[r2SCAN+rVV10] SiO2(101) (α-cristobalite, 4.9 single silanols/nm²), band of the bend of OH bonded to Si (one mode per cell) at the reacting site after the step Zr-O-H* + Hf(NMe2)4 → Zr-O-Hf(NMe2)3* + HNMe2 (earlier: ZrCl4 binds at O-H and loses Cl as HCl, then H2O replaces the grafted group's Cl with OH, releasing HCl (three times)), 1.6 nm² supercell (remark: not checked against measurements; the product may have lower forms): surface-normal component of the infrared intensity per cell = 11 km/mol
[hybrid DFT (HSE06)] SiO2 on the polar faces of 4H-SiC, O atom (bonded to 3 Si at 1.89 to 1.92 Å; 0.3 Å from the defect's centre; 0.9 Å into the 4H-SiC from the interface at the Si face (0001) of 4H-SiC) at a C vacancy (charge +2; 1.3 Å into the 4H-SiC from the interface at the Si face (0001) of 4H-SiC) in a stack (remark: one small model of the interface; atoms move off their sites): ground-state O partial charge from intrinsic atomic orbitals = -0.78 e
[rev-vdW-DF2] subsurface H interstitial at the Si-terminated ZrSi2(021) surface, axes c < a < b, the most weakly bound atom of an adsorbed layer of 9.8 H atoms/nm² (6 per cell), with the others left on the surface, most stable site 2.58 to 5.16 Å deep: lowest of three vibrational eigenfrequencies with only the H atom free to move = 453 cm⁻¹, second lowest of the three H normal-mode frequencies in a rigid host = 1275 cm⁻¹, vibrational wavenumber of H in the frozen host (highest of its three modes) = 1318 cm⁻¹
[hybrid DFT (HSE06)] ordered Ga0.75Al0.25P (P-43m), As(i), ordered alloy: d_min(As–Ga), q = -1 = 2.30 Å